Calculated properties

[harmonic transition-state theory on rev-vdW-DF2] SiH2Cl2* → SiH2Cl* + Cl* step on Si-terminated NbSi2(10-12) at a N(CH3)2 precoverage of 3.9 nm⁻², surface cell area 1.53 nm² (remark: this method missed its lab check on clean surfaces' barriers; an adsorbed state may be short-lived; it may split as it lands; the barrier may be far too high, as the path may not begin at the reactant's lowest pose; the layer rearranges into a higher form than its reference, and a lower one may exist; getting through the layer probably has a higher barrier; the saddle is mainly another motion than the bond's breaking; further bonds break past the saddle): log10 of the forward rate constant in s⁻¹ at 200 °C = 8.0, log10 of the forward rate constant in s⁻¹ at 300 °C = 8.7, log10 of the forward rate constant in s⁻¹ at 400 °C = 9.1
[harmonic transition-state theory on rev-vdW-DF2] dissociation of adsorbed N2 into 2 adsorbed N atoms on Pt(111) (remark: this method missed its lab check on barriers): log10 of the forward rate constant in s⁻¹ at 200 °C = -20.6, log10 of the forward rate constant in s⁻¹ at 300 °C = -15.0, log10 of the forward rate constant in s⁻¹ at 400 °C = -11.1, 300 °C reverse rate constant per site at unit coverages, log10(k/s⁻¹) = -8.1, log10 of the reactive sticking probability at 300 °C = -27.9
[harmonic transition-state theory on RPBE//rev-vdW-DF2] reaction Al(CH3CH(CH2)CH3)2* + ZrCp2Cl2* → Al(CH3CH(CH2)CH3)2Cl* + ZrCp2Cl* on Al-terminated D023-ZrAl3(110): common logarithm of the rate constant of the forward reaction in s⁻¹ per site, at 200 °C and unit coverages = -3.0, common logarithm of the rate constant of the forward reaction in s⁻¹ per site, at 300 °C and unit coverages = -0.6, common logarithm of the rate constant of the forward reaction in s⁻¹ per site, at 400 °C and unit coverages = 1.1, 300 °C reverse rate constant per site at unit coverages, log10(k/s⁻¹) = -0.5
[harmonic transition-state theory on RPBE//rev-vdW-DF2] the reaction Al(Me-amd)(CH3)2* → Al(CH3)2* + Me-amd* on Al-terminated NiAl(100), Me-amd: N,N'-dimethylacetamidinate (remark: the barrier may be far too high, as the path may not begin at the reactant's lowest pose): log10 of the forward rate constant in s⁻¹ at 200 °C = 10.5, log10 of the forward rate constant in s⁻¹ at 300 °C = 11.2, log10 of the forward rate constant in s⁻¹ at 400 °C = 11.6, 300 °C reverse rate constant per site at unit coverages, log10(k/s⁻¹) = 7.4, log10 of the reactive sticking probability at 300 °C = -2.0
[harmonic transition-state theory on RPBE//rev-vdW-DF2] RhF6(ads) → RhF5(ads) + F(ads) on Rh(111) at a NH precoverage of 6.0 nm⁻², surface cell area 1.01 nm² (remark: the layer rearranges into a higher form than its reference, and a lower one may exist; may be too fast, as any rise to the separated fragments isn't counted): log10 of the forward rate constant in s⁻¹ at 200 °C = 2.0, log10 of the forward rate constant in s⁻¹ at 300 °C = 3.8, log10 of the forward rate constant in s⁻¹ at 400 °C = 5.1
[harmonic transition-state theory on optB88-vdW//rev-vdW-DF2] reaction Al(Me-amd)(C2H5)* → Al(C2H5)* + Me-amd* on Al/Cu-terminated η2-CuAl(001) (axes b < c < a), Me-amd: N,N'-dimethylacetamidinate (remark: the same calculation in rev-vdW-DF2 missed its lab check on barriers): log10 of the forward rate constant in s⁻¹ at 200 °C = 2.3, log10 of the forward rate constant in s⁻¹ at 300 °C = 4.4, log10 of the forward rate constant in s⁻¹ at 400 °C = 5.8, 300 °C reverse rate constant per site at unit coverages, log10(k/s⁻¹) = 7.1
[harmonic transition-state theory on rev-vdW-DF2] reaction Ru(Me-amd)2(CO)2* → Ru(Me-amd)(CO)2* + Me-amd* on Al-terminated RuAl(100) precovered with 22.3 Ru per nm², 1.61 nm² cell, Me-amd: N,N'-dimethylacetamidinate (remark: this method missed its lab check on clean surfaces' barriers; an adsorbed state may be short-lived; the surface itself rearranges; the layer rearranges into a higher form than its reference, and a lower one may exist; the search may have missed a lower arrangement of the layer; no saddle, as the path falls straight to the products; may be too fast, as any rise to the separated fragments isn't counted): log10 of the forward rate constant in s⁻¹ at 200 °C = 12.9, log10 of the forward rate constant in s⁻¹ at 300 °C = 13.0, log10 of the forward rate constant in s⁻¹ at 400 °C = 13.1
[harmonic transition-state theory on optB88-vdW//rev-vdW-DF2] the reaction N2H4* → 2 NH2* on Ir(111) precovered with 7.8 F per nm², 1.03 nm² cell (remark: the same calculation in rev-vdW-DF2 missed its lab check on clean surfaces' barriers): log10 of the forward rate constant in s⁻¹ at 200 °C = 7.2, log10 of the forward rate constant in s⁻¹ at 300 °C = 8.4, log10 of the forward rate constant in s⁻¹ at 400 °C = 9.3, 300 °C reverse rate constant per site at unit coverages, log10(k/s⁻¹) = 7.3
[harmonic transition-state theory on RPBE//rev-vdW-DF2] conversion of adsorbed MoO2Br2 and adsorbed SiI3 into adsorbed MoO2Br and adsorbed SiBrI3 on Si-terminated Mo5Si3(110) (remark: close to its periodic image, so may depend on the cell's size; the barrier may be far too high, as the top wasn't joined to the reactant; no saddle, as the path falls straight to the products): common logarithm of the rate constant of the forward reaction in s⁻¹ per site, at 200 °C and unit coverages = 11.6, common logarithm of the rate constant of the forward reaction in s⁻¹ per site, at 300 °C and unit coverages = 12.0, common logarithm of the rate constant of the forward reaction in s⁻¹ per site, at 400 °C and unit coverages = 12.2, 300 °C reverse rate constant per site at unit coverages, log10(k/s⁻¹) = 6.5
[harmonic transition-state theory on RPBE//rev-vdW-DF2] H2O* + I* -> HI* + OH* step on the Al-terminated Ni2Al3(10-11) slab (remark: a lower minimum lies just before the saddle): common logarithm of the rate constant of the forward reaction in s⁻¹ per site, at 200 °C and unit coverages = 4.4, common logarithm of the rate constant of the forward reaction in s⁻¹ per site, at 300 °C and unit coverages = 5.8, common logarithm of the rate constant of the forward reaction in s⁻¹ per site, at 400 °C and unit coverages = 6.8
[harmonic transition-state theory on r2SCAN+rVV10//rev-vdW-DF2] decomposition of surface-bound SiBrCH3 to surface-bound SiCH3 and Br on Si-terminated ZrSi2(021) (c < a < b) (remark: the same calculation in rev-vdW-DF2 missed its lab check on barriers): log10 of the forward rate constant in s⁻¹ at 200 °C = 9.6, log10 of the forward rate constant in s⁻¹ at 300 °C = 10.1, log10 of the forward rate constant in s⁻¹ at 400 °C = 10.5, 300 °C reverse rate constant per site at unit coverages, log10(k/s⁻¹) = 2.4
[harmonic transition-state theory on RPBE//rev-vdW-DF2] the reaction CH3N(CH3)CH2CH2N* → CH3N(CH2)CH2CH2N* + H* on Co/Si-terminated CoSi2(110): log10 of the forward rate constant in s⁻¹ at 200 °C = 4.7, log10 of the forward rate constant in s⁻¹ at 300 °C = 6.3, log10 of the forward rate constant in s⁻¹ at 400 °C = 7.4, 300 °C reverse rate constant per site at unit coverages, log10(k/s⁻¹) = 8.7
[harmonic transition-state theory on optB88-vdW//rev-vdW-DF2] (CH3)2NNH2(ads) → CH3N(CH2)NH2(ads) + H(ads) on Ru(0001) at an O precoverage of 9.8 nm⁻², surface cell area 1.02 nm² (remark: the same calculation in rev-vdW-DF2 missed its lab check on clean surfaces' barriers; may be too fast, as any rise to the separated fragments isn't counted): log10 of the forward rate constant in s⁻¹ at 200 °C = 2.7, log10 of the forward rate constant in s⁻¹ at 300 °C = 4.6, log10 of the forward rate constant in s⁻¹ at 400 °C = 6.0
[harmonic transition-state theory on rev-vdW-DF2] dissociation step Mo(NH3)P(PF3)4(ad) → Mo(NH3)P(PF3)3(ad) + PF3(ad) on β-Mo2N(001) with mixed Mo/N termination (remark: this method missed its lab check on barriers): log10 of the forward rate constant in s⁻¹ at 200 °C = 5.2, log10 of the forward rate constant in s⁻¹ at 300 °C = 6.7, log10 of the forward rate constant in s⁻¹ at 400 °C = 7.8, 300 °C reverse rate constant per site at unit coverages, log10(k/s⁻¹) = -2.0
[harmonic transition-state theory on rev-vdW-DF2] the reaction Ni(CH2CHCH2)(Cp)* → Ni(Cp)* + CH2CHCH2* on Ni/Si-terminated NiSi(111) precovered with 3.5 CH3 per nm², 1.16 nm² cell (remark: this method missed its lab check on clean surfaces' barriers; the layer rearranges into a higher form than its reference, and a lower one may exist; DFT didn't follow the whole path; may be too fast, as any rise to the separated fragments isn't counted): log10 of the forward rate constant in s⁻¹ at 200 °C = 8.8, log10 of the forward rate constant in s⁻¹ at 300 °C = 9.6, log10 of the forward rate constant in s⁻¹ at 400 °C = 10.2, common logarithm of the reaction probability per surface collision from the gas phase at 300 °C, layer blocking not included = -0.2
[harmonic transition-state theory on RPBE//rev-vdW-DF2] the reaction CHOH* → CH* + OH* on Al/Cu-terminated θ-CuAl2(101): log10 of the forward rate constant in s⁻¹ at 200 °C = 10.7, log10 of the forward rate constant in s⁻¹ at 300 °C = 11.2, log10 of the forward rate constant in s⁻¹ at 400 °C = 11.6, 300 °C reverse rate constant per site at unit coverages, log10(k/s⁻¹) = -1.3
[harmonic transition-state theory on r2SCAN+rVV10//rev-vdW-DF2] the reaction MoO2I2* → MoO2I* + I* on Mo(321) precovered with 7.2 CO per nm², 1.11 nm² cell (remark: the same calculation in rev-vdW-DF2 missed its lab check on clean surfaces' barriers; the layer rearranges into a higher form than its reference, and a lower one may exist; it may split as it lands; the saddle has no imaginary mode on a rigid slab; the surface itself rearranges; may be too fast, as any rise to the separated fragments isn't counted): log10 of the forward rate constant in s⁻¹ at 200 °C = 12.5, log10 of the forward rate constant in s⁻¹ at 300 °C = 12.5, log10 of the forward rate constant in s⁻¹ at 400 °C = 12.5
[harmonic transition-state theory on optB88-vdW//rev-vdW-DF2] dissociation of adsorbed Si2H6 into adsorbed SiH3SiH2 and H on the Cl-covered, Si-terminated Mo3Si(110) surface (8.9 Cl nm⁻²), surface cell area 1.35 nm² (remark: the same calculation in rev-vdW-DF2 missed its lab check on clean surfaces' barriers; an adsorbed state may be short-lived; the layer rearranges into a higher form than its reference, and a lower one may exist; no saddle, and the path may rise further): log10 of the forward rate constant in s⁻¹ at 200 °C = -2.8, log10 of the forward rate constant in s⁻¹ at 300 °C = -0.6, log10 of the forward rate constant in s⁻¹ at 400 °C = 1.0
[harmonic transition-state theory on RPBE//rev-vdW-DF2] surface reaction SiH2I2(a) → SiH2I(a) + I(a) on the Si termination of tetragonal MoSi2(112) in the presence of 5.6 preadsorbed I atoms per nm², surface cell area 1.24 nm² (remark: the surface itself rearranges; the barrier may be far too high, as the path may not begin at the reactant's lowest pose; the layer rearranges into a higher form than its reference, and a lower one may exist; the search may have missed a lower arrangement of the layer; the reactant is unbound in this method, so this means little): log10 of the forward rate constant in s⁻¹ at 200 °C = -13.4, log10 of the forward rate constant in s⁻¹ at 300 °C = -9.0, log10 of the forward rate constant in s⁻¹ at 400 °C = -5.8
[harmonic transition-state theory on optB88-vdW//rev-vdW-DF2] the reaction Hf(CH3O)(MeCp)2(CH3)* → Hf(MeCp)2(CH3)* + CH3O* on Si-terminated HfSi(210) (axes b < c < a) (remark: the same calculation in rev-vdW-DF2 missed its lab check on barriers; DFT didn't follow the whole path): log10 of the forward rate constant in s⁻¹ at 200 °C = 8.6, log10 of the forward rate constant in s⁻¹ at 300 °C = 9.3, log10 of the forward rate constant in s⁻¹ at 400 °C = 9.8, 300 °C reverse rate constant per site at unit coverages, log10(k/s⁻¹) = 6.4, log10 of the reactive sticking probability at 300 °C = 0.0
[harmonic transition-state theory on rev-vdW-DF2] transfer of one hydrogen atom from CoH(PF3)4* to the surface, leaving Co(PF3)4*, on Co/Si-terminated CoSi(100) with Si preadsorbed at an areal density of 14.1 nm⁻², surface cell area 1.56 nm² (remark: this method missed its lab check on clean surfaces' barriers; the surface itself rearranges; may be too fast, as any rise to the separated fragments isn't counted): log10 of the forward rate constant in s⁻¹ at 200 °C = 11.7, log10 of the forward rate constant in s⁻¹ at 300 °C = 12.0, log10 of the forward rate constant in s⁻¹ at 400 °C = 12.2, log10 of the reactive sticking probability at 300 °C = -0.5
[harmonic transition-state theory on RPBE//rev-vdW-DF2] the reaction Ni(CH2CHCH2)2* → Ni(CH2CHCH2)* + CH2CHCH2* on Si-terminated NiSi2(111) precovered with 5.2 CH2CHCH2 per nm², 1.15 nm² cell (remark: the surface itself rearranges; it may split as it lands; the layer has a lower arrangement that the search missed; the layer rearranges into a higher form than its reference, and a lower one may exist; the search may have missed a lower arrangement of the layer; may be too fast, as any rise to the separated fragments isn't counted; the reactant is unbound in this method, so this means little): log10 of the forward rate constant in s⁻¹ at 200 °C = -11.0, log10 of the forward rate constant in s⁻¹ at 300 °C = -7.3, log10 of the forward rate constant in s⁻¹ at 400 °C = -4.8
[harmonic transition-state theory on r2SCAN+rVV10//rev-vdW-DF2] reaction SiH2SiH2* → 2 SiH2* on Ni-terminated δ-Ni2Si(100) (axes b < a < c) precovered with 2.9 PF3 per nm², surface cell area 1.05 nm² (remark: the same calculation in rev-vdW-DF2 missed its lab check on clean surfaces' barriers; the layer rearranges into a higher form than its reference, and a lower one may exist; an earlier saddle may be higher): log10 of the forward rate constant in s⁻¹ at 200 °C = 2.6, log10 of the forward rate constant in s⁻¹ at 300 °C = 4.5, log10 of the forward rate constant in s⁻¹ at 400 °C = 5.8, 300 °C reverse rate constant per site at unit coverages, log10(k/s⁻¹) = 4.9